First-principles data

clean Rh(111), Si atom (in C2H6Si; bonded to 2 C, and to 3 Rh of the surface) of the adsorbed product of the step SiMe3* → SiMe2* + Me* (earlier: SiMe3(NMe2) dissociates at its bond to NMe2), surface coverage 1.01 nm⁻²
functional: r²SCAN ΔSCF on r²SCAN+rVV10 geometries
remark: not checked against measurements; the product may have lower forms
core-level Si 2p3/2 binding-energy shift (relative to Si bonded to N and 3 C in gaseous SiMe3(NMe2), after adding the adsorbate-free surface's work function): -1.62 eV
initial-state part of the Si 2p3/2 shift (relative to Si bonded to N and 3 C in gaseous SiMe3(NMe2), after adding the adsorbate-free surface's work function): 1.54 eV
final-state (screening) part of the Si 2p3/2 shift (relative to Si bonded to N and 3 C in gaseous SiMe3(NMe2), after adding the adsorbate-free surface's work function): -3.16 eV

HfO2 [Pca21], C_O–Zr_Hf pair, q = +1, S = 1/2, 4-fold coordinated O site with a mean Hf–O distance of 2.18 Å, approximate C1 symmetry
functional: DFT-HSE06
remark: the electron may be partly the host's own
spin population summed over all C atoms: 0.65 electrons
spin population summed over all Hf atoms: 0.10 electrons
spin population summed over all O atoms: 0.25 electrons
spin population summed over all Zr atoms: 0.00 electrons

V_O defect in the vicinity of the interface between HfO2 and the In-terminated (001) surface of InP, 1.2 Å into the amorphous HfO2 from interface 1, the upper cation-terminated (001) face of InP against HfO2, at a site bonded to 2 Hf + 1 In
functional: DFT-HSE06
remark: one site in one model; a nearby site is lower; a lower state of another sort isn't counted; a lower structure may be missing; this method missed its lab check
effective correlation energy U for defect charge q = +1: -0.15 eV

bare W(110), band of the antisymmetric Mo-C stretch of C bonded to Mo and O (mixed with the skeletal bend at C bonded to Mo and O; 2 modes per cell) at the reacting site after the step Mo(CO)6 → Mo(CO)5* + CO*, 1.1 nm² cell
functional: r²SCAN+rVV10
remark: not checked against measurements; the product may have lower forms
IR intensity per cell from the dynamic dipole normal to the surface: 1.3 km/mol

Si0.5Ge0.5(100)-(2×1), with one Cl on each dimer atom, etch step (*Si)GeCl3 + Cl(g) → *Si• + GeCl4(g) (Cl• breaking the last Ge-Si back bond, from the Ge side; once the site has reacted with 2 Cl2), at a site where one Ge atom starts bonded to Cl at 2.17, Cl at 2.17, Cl at 2.17, Si at 2.52 Å, 1.22 nm² cell
functional: RPBE//r²SCAN+rVV10
remark: r2SCAN+rVV10 missed its lab check on barriers; includes the strain of a crowded layer; one random arrangement of the alloy; semilocal DFT tends to lower or remove radicals' barriers
activation energy from the adsorbed state: 0.41 eV
largest cumulative energy rise from any state to a later one on the reaction and desorption pathway: 0.41 eV

RuSi [Pm-3m], Cu_Ru center
functional: PBEsol on r²SCAN geometries
remark: not checked against measurements
solution energy of Cu relative to bulk Cu and bulk Ru: 2.47 eV

SiO2(101) (α-cristobalite, 4.9 single silanols/nm²), band of the antisymmetric C-H stretch of CH3 bonded to C (the lower in wavenumber of 2 such; one mode per cell) at the reacting site after the step O-MoCl4* + BEt3 → O-MoEtCl3* + BEt2Cl (earlier: MoCl5 binds at O-H and loses Cl as HCl), simulation cell of 1.6 nm²
functional: r²SCAN+rVV10
remark: the product may have lower forms
average length of the stretching bonds: 1.096 angstrom
k∥ (Cartesian, interatomic, along the bond): 29.2 eV/Å²

Ge(100)-(2×1), with one OH and one H on each dimer, and every OH on the same side of the row, after replacing 2.3 OH per nm² by F, reaction OH(surface) + 1/2 F2(g) → F(surface) + 1/2 O2(g) + 1/2 H2(g), 1.28 nm² cell
functional: HSE06//r²SCAN+rVV10
remark: r2SCAN+rVV10 missed its lab check on metals
integral reaction energy at this coverage, averaged from zero coverage: -0.58 eV

sphalerite ZnTe, V_Te, q = +2, n_def = 1 × 10²⁰ cm⁻³, no scattering by free carriers
functional: HSE06 (partly with r²SCAN force constants) + T-matrix and Boltzmann transport
remark: the same calculation in r2SCAN missed its lab check on dopants that give free carriers; the defect's scattering is probably a little low; a lower structure may have been missed; this charge state may not be the stable one
lattice contribution to the thermal conductivity at 200 K: 7.98 W/m-K
lattice contribution to the thermal conductivity at 400 K: 5.28 W/m-K
lattice contribution to the thermal conductivity at 600 K: 3.97 W/m-K

ordered Sc0.125Al0.875N [Cm], Ta_Al center, ordered compound, not a random alloy, Wyckoff site 2a, 4 × N at d_avg = 1.91 Å
functional: DFT-HSE06
remark: spin-orbit coupling matters here, and is left out; less sure for a partly filled d or f shell; a charge may not be stable; the host's gap may be too narrow
(−2/−1) level's depth below the conduction band minimum: 0.02 eV

β-Si3N4(0001) with 6.0 OH and 6.0 NH per nm², N atom (in C11H24N3Zr; bonded to H, 2 C and Zr) of reacted ZrCp(NMe2)3 (turned into C11H24N3Zr (with H from the slab, on O)), coverage 0.67 per nm²
functional: r²SCAN ΔSCF on r²SCAN+rVV10 geometries
remark: not checked against measurements; the surface is metastable, as it has a lower form; other products may be lower
N 1s core-level binding-energy shift relative to N bonded to 2 C and Zr in gaseous ZrCp(NMe2)3, averaged over 3 such atoms: 2.32 eV
initial-state part of the N 1s shift (relative to N bonded to 2 C and Zr in gaseous ZrCp(NMe2)3, a mean over 3 such atoms): 2.50 eV
final-state (screening) part of the N 1s shift (relative to N bonded to 2 C and Zr in gaseous ZrCp(NMe2)3, a mean over 3 such atoms): -0.18 eV

hydroxylated α-Al2O3(0001) surface with 15.3 bridging OH groups per nm², C atom (in C2H6AlO; bonded to 3 H and Al) of the adsorbed product of the step O-AlMe2* + H2O2 → O-AlMe(OMe)* + H2O (earlier: AlMe3 monomer binds at O-H and loses Me as CH4), surface coverage 0.73 nm⁻²
functional: HSE06 ΔSCF on r²SCAN+rVV10 geometries
remark: its lab check passed, but had no case like this; the product may have lower forms
C 1s core ionization energy (relative to the vacuum level of the surface with no adsorbate, calibrated using one experimental peak): 287.80 eV

TaBr5* → TaBr4* + Br* over Si-terminated TaSi2(10-12) in the presence of 6.5 CH3 per nm², A = 1.53 nm²
functional: RPBE//rev-vdW-DF2
remark: the saddle has no imaginary mode on a rigid slab; the surface itself rearranges; the layer rearranges into a higher form than its reference, and a lower one may exist; getting through the layer probably has a higher barrier
ETS − E(gas-phase reactant): 2.94 eV

amorphous In-Zn-O with In:Zn = 1:1, O atom (bonded to 4 In; 3.53 Å from the defect) at interstitial H (charge -1; as H on metal; nearest metals Zn at 1.7 Å, In at 1.9 Å, Zn at 2.9 Å, Zn at 3.3 Å and Zn at 3.4 Å)
functional: DFT-r2SCAN
remark: such values missed their lab check; a learned potential made the glass; usually not the lowest form at this charge; includes a lasting rearrangement of the glass
nuclear quadrupole coupling constant C_Q of ¹⁷O: 2.63 MHz
quadrupole asymmetry parameter η: 0.73

4H-SiC [P63mc], Be_Si–Mg_Si pair, 4H polytype, charge -1, spin 1/2, on the hexagonal site of Si and the hexagonal site of Si, about C1 symmetry, nucleus: C with 3 Si at 1.85 to 1.87 Å and 1 Mg at 2.17 Å, with the most spin
functional: DFT-HSE06
remark: may be spin-contaminated
smallest-magnitude principal value of the ¹³C hyperfine tensor: -2.70 MHz
intermediate-magnitude principal value of the ¹³C hyperfine tensor: -3.44 MHz
largest-magnitude principal component of the carbon-13 HFC tensor: 145 MHz
core contribution to A_iso(¹³C): -57.1 MHz

non-crystalline In–Ga–Zn oxide with [In]:[Ga]:[Zn] = 3:1:2, Ga atom (bonded to 4 O; 2.88 Å from the defect) at an O vacancy with one H 2.8 Å away (charge -1; as H on metal; the missing O was bonded to 2 In, 1 Ga and 1 Zn; the metals nearest to the vacant site are In at 1.5 Å, In at 2.1 Å, Zn at 2.2 Å, Ga at 2.2 Å and Ga at 3.4 Å)
functional: DFT-r2SCAN
remark: such values missed their lab check; a learned potential made the glass; metals trap two of the electrons, and in HSE06 such forms are almost never as stable as charge +1
⁷¹Ga C_Q: 33.3 MHz
quadrupole asymmetry parameter η: 0.09

hexagonal GaN, Li_Ga–Li_i pair, charge 0, spin 1/2, about Cs symmetry, nucleus: Ga with 4 N at 1.94 to 1.95 Å, 4.36 Å from the atom with the most spin, mean of 2 alike
functional: r²SCAN on HSE06 geometries
remark: the isotropic part lacks core polarization; in a test radical the isotropic part was over 25% off the all-electron value
isotropic hf interaction constant a of ⁶⁹Ga: -14.8 MHz
⁶⁹Ga anisotropic hyperfine parameter b (A∥ = a + 2b): 1.12 MHz

amorphous InGaZnO4 of low density (5.24 g/cm³), In atom (neighbours O at 1.98, 2.06 and 2.09 Å; H at 1.90 Å; nearest metal Zn at 3.31 Å; 1.9 Å from the defect) at an O vacancy holding one H (charge 0; as H on metal; the missing O was bonded to 2 In, 1 Ga and 1 Zn; nearest metals Zn at 1.7 Å, Ga at 1.9 Å, In at 2.3 Å, In at 2.6 Å and In at 3.9 Å)
functional: HSE06 on r²SCAN geometries
remark: not checked against measurements; a learned potential made the glass; this method's Ga and In couplings were 30 to 70% too small in two measured radicals; the isotropic part lacks core polarization; this form is never the stable one in HSE06
¹¹⁵In Fermi contact hyperfine coupling: 461 MHz
principal hyperfine parameter Aii of ¹¹⁵In (smallest in magnitude): 426 MHz
¹¹⁵In hyperfine interaction along the principal axis of second-strongest coupling: 428 MHz
principal hyperfine parameter Aii of ¹¹⁵In (largest in magnitude): 529 MHz

reactant complex of the gas-phase protolysis Al(CH3CH(CH3)O)(CH3)2 + PH3 → Al(CH3)2(PH2) + CH3CH(CH3)OH, singlet state
functional: r²SCAN-D4//ωB97X-D3(BJ)
remark: not checked against measurements
H_rel (298 K, separated reactants as zero): -40.1 kJ/mol

clean Pd(111), O atom (in C6H5CoO; bonded to C) of the adsorbed product of the step CoCp(CO)2 → Co(C5H5)(CO)* + CO*, surface coverage 0.95 nm⁻²
functional: RPBE ΔSCF on r²SCAN+rVV10 geometries
remark: not checked against measurements; may be in another magnetic state; the product may have lower forms
ΔEB(O 1s) + Φ(adsorbate-free surface), relative to gaseous (C5H5)Co(CO)2, O bonded to C: -2.69 eV

cubic Y2O3 [Ia-3], O_i center, N↑ − N↓ equivalent to 1 μB at q = -1 and 0 μB at q = -2
functional: HSE06 + one-dimensional multiphonon theory
remark: one charge is never the lowest (negative U); the host also self-traps holes; from an extrapolated curve; near or past the s-wave limit, so it only shows fast capture; depends on where the coupling is taken; such values missed their lab check badly, and real capture can be far faster
hole capture cross section by direct multiphonon emission at 300 K for the defect in charge state -2: 2e-13 cm²
hole capture cross section by direct multiphonon emission at 150 K for the defect in charge state -2: 3e-13 cm²
hole capture cross section by direct multiphonon emission at 450 K for the defect in charge state -2: 1.7e-13 cm²
direct multiphonon hole capture coefficient at 300 K for the defect in charge state -2: 1.4e-06 cm³/s
Ea of the hole-capture cross-section σp(T) around 300 K (initial charge state q = -2): -0.01 eV

a Si vacancy near the interface of Si3N4 on Si(001), 3.8 Å into the Si from interface 1, at a site bonded to 4 Si
functional: DFT-HSE06
remark: one site in one model; the defect moves or rebonds away from this site; the carrier is trapped on other atoms nearby; this method missed its lab check
isotropic 29Si hyperfine splitting constant of the atom bearing the most spin density, in the 0 charge state: -116.4 MHz

cubic BAs, Er replacing B
functional: DFT-HSE06
minimum Er–As interatomic distance in charge state +2: 2.48 angstrom
Er dopant offset from the lattice site at q = +2: 0.92 angstrom
minimum Er–As interatomic distance in charge state +1: 2.50 angstrom
Er dopant offset from the lattice site at q = +1: 0.88 angstrom
minimum Er–As interatomic distance in charge state 0: 2.44 angstrom
Er dopant offset from the lattice site at q = 0: 1.08 angstrom

h-BN [P63/mmc], vacancy of B, at the measured lattice, charge 0, spin 1/2, about C2v symmetry, nucleus: B with 3 N at 1.41 to 1.46 Å, 2.96 Å from the atom with the most spin, mean of 2 alike
functional: DD-PBE0 on HSE06 geometries
remark: may be spin-contaminated
¹¹B isotropic HFCC: 8.11 MHz
axial part b of the boron-11 hyperfine tensor (where A∥ = a + 2b): -6.36 MHz
¹¹B quadrupolar coupling constant CQ: 3.49 MHz
Voronoi spin population of the atom: -0.006 electrons